Simulation summary

## BaIrGe in P2_13
PET-MAD-S 1.6 (machine-learned potential) results
volume: 26 Å³/atom

## LaRhP in P63/mmc
PET-OMat-S (machine-learned potential) results
volume: 21 Å³/atom

## Pd4PtTe in C2/m
PBEsol results
volume: 16 Å³/atom

## Sr4Mg5La in P4/mmm
PBEsol results
volume: 34 Å³/atom

## ordered PbSbO2I0.5Cl0.5 in Amm2
PBEsol results
volume: 20 Å³/atom

## Ga6PNAs3Sb in Pm
PBEsol results
volume: 21 Å³/atom

## Sr2SnSbP in Cm
r²SCAN results
volume: 31 Å³/atom

## VCu2 in I4/mmm
PET-OMat-S (machine-learned potential) results
volume: 12 Å³/atom

## Y2Co2IrRh in C2/m
MACE-MPA-0 (machine-learned potential) results
remark: not the ground state
volume: 17 Å³/atom

## Ba2Sr3Pd in Immm
r²SCAN results
volume: 51 Å³/atom

## Ca2MgIn3Zn8 in P-4m2
r²SCAN results
volume: 20 Å³/atom

## Sc3Pd2 in P4/mmm
PBEsol results
volume: 19 Å³/atom

## Ge4C in C2/m
r²SCAN results
volume: 18 Å³/atom

## Cu6GaGe in Pmm2
r²SCAN results
volume: 12 Å³/atom

## ordered ZnSi0.75Ge0.25O3 in Cm
PBEsol results
volume: 13 Å³/atom

## Ag2Te2Se in C2/m
PET-OMat-S (machine-learned potential) results
volume: 27 Å³/atom

## ordered K0.5Rb0.5CaAs in P4mm
PET-OMAD-S (machine-learned potential) results
volume: 33 Å³/atom

## Sc2GeTe4 in P-1
r²SCAN results
volume: 30 Å³/atom

## HgGeSb2 in I-42d
GAM results
volume: 35 Å³/atom

## RuNi3Si2 in Pmc21
PET-OMat-S (machine-learned potential) results
volume: 12 Å³/atom

## Mg3PdCu in Cmcm
r²SCAN results
volume: 17 Å³/atom

## BaAg2SnS2Se2 in C2
PET-OMAD-S (machine-learned potential) results
volume: 26 Å³/atom

## InNiGe in F-43m
PBEsol results
volume: 17 Å³/atom

## Sr4PdAu3Zn4 in Pm
PBEsol results
volume: 22 Å³/atom